- L12-ordered Fe3Pt: PBE DOS within ~0.2 eV of E_F 1.121 states/eV per atom, mean Fermi velocity ⟨v_F⟩ 3.091 10⁵ m/s, degree of spin polarisation around E_F -60.82 %, largest single-site spin moment (m_max) 2.719 Bohr magnetons [lab value: ordered moment = 2.7 μB (Cu3Au type, for Fe, 4.2 K, atomically ordered)]
- Zr2WVN4 in Cm, #8: WC DOS within ~0.2 eV of E_F 0.415 states/eV per atom
- defect chalcopyrite ZnGa2Se4 in I-4, #82: PBEsol hole effective mass m_h* harmonically averaged over directions 0.264 m_e
- C5Si7 in P3m1, +3.6% shear strain between [1-100] and [0001]: GFN1-xTB (tight binding) DOS within ~0.4 eV of E_F 0.149 states/eV per atom, strain-induced change in total energy 3.863 meV per atom, σ_shear 2.728 GPa
- Hf2S3Se, sheet: HSE06@PBE EA 4.70 eV
- Ge9Si in R3m, #160: PET-MAD-S 1.6 (machine-learned potential) elastic constant C44 34.02 GPa
- MgSnS2 in P4mm, #99: LDA (remark: doubtful: the cell is unstable against strain in DFT) elastic constant C11 -100.9 GPa, elastic constant C12 263.0 GPa, elastic constant C13 4.00 GPa, elastic constant C33 37.94 GPa, elastic constant C44 0.85 GPa
- CrMn3O8 in C2/m, #12, +1.6% axial strain in the [001] direction: PBE DOS within ~0.4 eV of E_F 0.293 states/eV per atom, degree of spin polarisation around E_F -45.29 %, largest single-site spin moment (m_max) 2.532 Bohr magnetons, strain-induced change in total energy 0.712 meV per atom, uniaxial stress σ (positive in tension) 1.741 GPa